First-principles data

PET-MAD-S 1.6+D3(BJ) (machine-learned potential) run on Sc2AlInSe6 (Cm) (remark: doubtful: the cell and its end members may not have kept one structure) finished: energy relative to the composition-weighted average of ScInSe3 and ScAlSe3 in their Cmc21 forms = 4.239 meV per atom